YScC₃N₆ in Cm
functional: GLLB-SC
remark: doubtful
hole mass (harmonic mean over directions): 1.914 m_e

CrRh₃ in Pm-3m, (111) surface, 8.6 Å thick film
functional: r2SCAN+rVV10
density of states within about 0.2 eV of the Fermi level: 1.074 states/eV per atom
spin polarisation near the Fermi level: 35.62 %
largest spin moment on one atom: 3.442 μB

Ag₃Cu₂ in R-3m, neutral Ag vacancy (V_Ag) (next to 9 Ag and 3 Cu), supercell of 35 atoms, under silver-rich conditions
functional: DFT-LDA
remark: doubtful: it includes the strain energy of another functional's geometry
defect formation energy: 1.63 eV

La₃BiSe₂ in P-3m1, (10-10) surface, 3.8 Å thick film
functional: r2SCAN+D3(BJ)-ATM
calculated band gap: 0.00 eV

SnPb₅SeTeS₄ in Pm
functional: PET-OMat-S (machine-learned potential)
shear modulus (Hill average): 16.95 GPa
Young's modulus (Hill average): 43.45 GPa
highest zone-centre vibration of the computed cell: 208.6 cm⁻¹
energy of mixing from SnPb5SeTe5 and SnPb5SeS5 in the Pm structure: 19.72 meV/atom
Poisson's ratio (Hill average): 0.281
longitudinal speed of sound in a polycrystal: 2.812 km/s

Y₆GaAs₂ in P-62m, (10-10) surface, 13.6 Å thick film
functional: HISS
remark: doubtful: it includes the strain energy of another functional's geometry
surface energy: 0.62 J/m2

AlZrTaO6 in P42nm
functional: MACE-MPA-0 (machine-learned potential)
remark: without LO-TO splitting
top optical phonon: 797 cm-1

Rb₂CdZn₂O₄ in C2/m, (110) surface, 9.8 Å thick film
functional: HSE
electron affinity: 1.76 eV

Zr₁₂V₁₁BiC₄ in R3m
functional: AM05
density of states within about 0.4 eV of the Fermi level: 1.224 states/eV per atom

CaCu3 in R-3m
functional: r²SCAN
density of states within about 0.4 eV of the Fermi level: 0.381 states/eV per atom

Ti₄VN₄ in I4/m, (001) surface, 8.4 Å thick film
functional: r2SCAN+D3(BJ)
work function: 3.08 eV

TaNb4CN4 in I4mm, (110) surface, 6.6 Å film
functional: PBEsol+DMFT
calculated band gap: 0.00 eV